[DFT (r2SCAN)] Cd4SnSiO8 (P2/m), at 3 GPa: effective mass of electrons = 0.20 m0
[r2SCAN+rVV10] LiNbO3-type magnesium titanate (R3c), +2.25% uniaxial strain along [1-100] (remark: doubtful): effective mass of electrons = 1.89 m0
[r2SCAN+D3(BJ)] PbH3F (Pnma): effective mass of electrons = 0.51 m0
[DFT (PBEsol)] Ruddlesden-Popper barium orthostannate: effective mass of electrons = 0.38 m0
[TPSS] Ca2NCl (R-3m), +4.5% shear strain between [1-100] and [11-20] (remark: doubtful): effective mass of electrons = 0.58 m0
[rMS-RPBEl] ZrS3 (Cmcm), at 4.5 GPa: effective mass of electrons = 0.75 m0
[DFT (PBEsol)] BaAgAsS4 (I-4) (remark: doubtful: it relaxed to a cell whose proportions differ from the given one's by over 8%): effective mass of electrons = 0.57 m0
[MGGAC] Ba2AuO2I (R-3m): effective mass of electrons = 0.63 m0